Computed values

monoclinic Ag$_{47}$S$_{24}$I(11-1) in P2/m, no. 10 was studied in DFT (r2SCAN) (remark: perhaps lowered by a distortion), where its surface energy γ equals 0.4 J/m^2. Within DFT (r2SCAN), the (101) surface of NiPtGe2 in Pmn21 (no spin) is found to have a surface energy γ of 1.1 J/m^2. Within DFT (r2SCAN), monoclinic Ta$_4$RePt$_2$(10-1) in P2$_1$/m, no. 11 is found to have a surface energy γ of 2.5 J/m^2. Within DFT (r2SCAN), orthorhombic bismuth tungstate(110) in Aea2, no. 41 is found to have a surface energy γ of 0.7 J/m^2. Within r2SCAN+rVV10, rhombohedral GaAlSe$_3$(0001) in R3m, no. 160 (remark: may be polar) is found to have a surface energy γ of 0.2 J/m^2. Within DFT (r2SCAN), the (120) surface of Ag20Ge10OS20 in P-1 is found to have a surface energy γ of 0.4 J/m^2. Within DFT (r2SCAN), orthorhombic TbLu$_3$Fe$_4$Si$_8$(105) in Pmm2, no. 25 is found to have a surface energy γ of 1.3 J/m^2. The (001) surface of HgZn4BeTe6 in P-421m was studied in r2SCAN+rVV10, where its surface energy γ equals 0.5 J/m^2. Within DFT (r2SCAN), triclinic Zn$_{12}$Sn$_5$Si$_7$N$_{24}$(113) in P1, no. 1 (remark: may be polar) is found to have a surface energy γ of 1.9 J/m^2. Within DFT (r2SCAN), monoclinic CoGeSb(011) in P2$_1$/c, no. 14 is found to have a surface energy γ of 0.9 J/m^2. Within DFT (r2SCAN), tetragonal Lu$_2$P$_3$N$_7$(201) in P-42$_1$m, no. 113 is found to have a surface energy γ of 1.9 J/m^2. The (001) surface of Sr2LaAl2O7 in I4/mmm was studied in DFT (r2SCAN), where its surface energy γ equals 0.7 J/m^2. Within DFT (r2SCAN), the (110) surface of MgPd2Sb in Fm-3m is found to have a surface energy γ of 0.8 J/m^2. In experiments on Si3N4 (phase not stated), the mean surface energy is 1.8 J/m² (clean powder). The (10-11) surface of alpha-Si3N4 in P31c was studied in DFT (r2SCAN) (remark: may be polar), where its surface energy γ equals 3.0 J/m^2. monoclinic Fe$_2$Pd$_2$PtAl(111) in P2/m, no. 10 was studied in DFT (r2SCAN), where its surface energy γ equals 1.6 J/m^2. trigonal LiCu$_3$Co$_6$O$_{12}$(11-20) in P-31m, no. 162 was studied in DFT (r2SCAN), where its surface energy γ equals 1.3 J/m^2. The (0001) surface of Ta4AlC3 in P63/mmc was studied in DFT (r2SCAN), where its surface energy γ equals 2.4 J/m^2. Within DFT (r2SCAN), the (11-20) surface of La3Ni4O12 in R-3c is found to have a surface energy γ of 1.1 J/m^2. Within DFT (r2SCAN), tetragonal PaPt$_5$Si(113) in P4/mmm, no. 123 is found to have a surface energy γ of 1.4 J/m^2. rhombohedral Be$_{12}$BC$_7$(0001) in R-3, no. 148 was studied in DFT (r2SCAN) (remark: perhaps lowered by a distortion), where its surface energy γ equals 1.0 J/m^2. Within DFT (r2SCAN), the (100) surface of Cr2SbO6 in P42/mnm is found to have a surface energy γ of 1.5 J/m^2. The (40-41) surface of TaW3C4 in P-6m2 was studied in DFT (r2SCAN), where its surface energy γ equals 3.4 J/m^2. Within DFT (r2SCAN), the (101) surface of UNi2Zn3 in Imm2 is found to have a surface energy γ of 1.3 J/m^2. Within r2SCAN+U+rVV10, triclinic AgNiF$_6$(101) in P-1, no. 2 is found to have a surface energy γ of 0.5 J/m^2. Within DFT (r2SCAN), rhombohedral Mg$_6$Zn$_7$GaTe$_7$Se$_7$(11-20) in R3, no. 146 is found to have a surface energy γ of 0.5 J/m^2. hexagonal CsY$_2$Te$_3$(0001) in P-6m2, no. 187 was studied in r2SCAN+rVV10, where its surface energy γ equals 0.4 J/m^2. Within DFT (r2SCAN), monoclinic LiTa$_4$Os$_5$(010) in C2/m, no. 12 is found to have a surface energy γ of 2.9 J/m^2. Within DFT (r2SCAN), tetragonal SrCu$_2$O$_2$(100) in I4$_1$/amd, no. 141 is found to have a surface energy γ of 0.7 J/m^2. Within r2SCAN+rVV10, the (021) surface of Nb6I13F in Cmc21 (remark: may be polar) is found to have a surface energy γ of 0.2 J/m^2. antiperovskite Ni$_3$CuN(111) was studied in DFT (r2SCAN), where its surface energy γ equals 1.9 J/m^2. Within DFT (r2SCAN), the (111) surface of NiGe2 in Cmce (no spin) is found to have a surface energy γ of 0.7 J/m^2. Within DFT (PBEsol), cubic LiMg$_{26}$Se$_{26}$I(110) in F-43m, no. 216 is found to have a surface energy γ of 0.5 J/m^2.